| crystal | symmetry | functional | result |
|---|---|---|---|
| ThMn12-type YFe12 | - | r2SCAN meta-GGA | magnetic moment per atom 2.34 μ_B/atom |
| La2AgAu4Al3 | P-4m2 | r2SCAN meta-GGA | interband ε_2 at 3 eV 6.4; interband ε_2 at 5 eV 7.2 |